DFT results

Compound  Symmetry  Functional  Calculated density [g/cm3]  Energy above the lowest-energy combination of other phases [meV per atom]  Cohesion energy [eV/atom]
Rb3Ag(CN)2  P-3m1  r2SCAN  3.27  180  3.92